First-principles data

Mg$_2$Si$_2$P$_3$Bi (C2) by PET-OMat-S (machine-learned potential) → lowest optical phonon frequency at Γ (imaginary shown as negative) 72.54 1/cm
AgZrPO5 (C2/c) by DFT-r2SCAN → lowest optical phonon frequency at Γ (imaginary shown as negative) 34.07 1/cm, mean electronic dielectric constant ε$_∞$ 3.656, directionally averaged long-wavelength refractive index 1.912